DFT results

r²SCAN, averaged at 300 K predicts that CsCuO [No. 63] has an average hole effective mass of 0.995 mₑ. r2SCAN meta-GGA gives LaAuO3 [No. 62] an ion-clamped dielectric constant of 5.65, a min ω_opt(Γ) of 29 1/cm and a maximum zone-center phonon frequency with LO-TO splitting of 660 1/cm. r2SCAN meta-GGA predicts that NaHoTi2O6 [Pbcm] (remark: 4f moments left out) has a magnetic moment of 0.0 μ_B/atom. r2SCAN meta-GGA gives thiospinel CuIr2S4 an electrical resistivity at 300 K of 144 micro-ohm cm. r2SCAN meta-GGA predicts that TaNb3B4O16 [No. 115] (temperature: 300, grain: 20) has a lattice thermal conductivity along the most conductive direction at 300 K (BTE, r2SCAN) of 41.74 W/mK, a Tr(κL)/3 of the isotopically pure material at 300 K (BTE, r2SCAN functional) of 34.87 W/mK, a four-phonon scattering rate of heat-carrying phonons normalized to their total rate at 300 K (Boltzmann equation, r2SCAN functional) of 3 % and a thermal-conductivity-weighted median phonon mean free path at 300 K from r2SCAN BTE calculations of 157.1 nm. r²SCAN+U gives TlMnIO6 [P312] a formation energy per atom of -1.0 eV per atom. HSE06 hybrid DFT gives Ag3TaTe4 [No. 215] a calculated lowest direct bandgap of 2.28 eV. r2SCAN meta-GGA predicts that lithium metaarsenite (LiAsO2) [No. 4] has a calculated lowest direct bandgap of 4.07 eV. r²SCAN+rVV10 gives RbInGe [P63/mmc] a calculated band gap of 0.0 eV. DFT (PBEsol) predicts that ScCuZnAl [No. 216] has a phonon contribution to the resistivity at T = 300 K along the best-conducting axis of 10.23 micro-ohm cm, a maximum-to-minimum directional resistivity ratio of 1.00, a phonon-limited electrical resistivity at 77 K from the Ziman formula of 1.64 micro-ohm cm, a temperature coefficient of the phonon-limited resistivity at 300 K of 0.37 % per K, a τ_Drude(300 K) of 14.5 fs and a Drude plasma frequency ωp from PBEsol of 5.75 eV. r2SCAN meta-GGA gives Cs3RbO2 [No. 166] a density of 4.28 g/cm3, a signed distance to the hull of all other phases (positive above) of 11 meV atom⁻¹ and an E_coh per atom of 2.50 eV per atom. r²SCAN+rVV10 predicts that CaLu2Se4 [P2/m] has an effective hole mass mh* along the direction of largest mass of 1.34 mₑ, a vertical energy spacing from the valence band edge to the next band below of 0.05 eV, a minimum energy separation to the next conduction band for states near the CBM of 1.66 eV and a closest approach in energy of the top valence band to the next lower band around the VBM of 0.00 eV.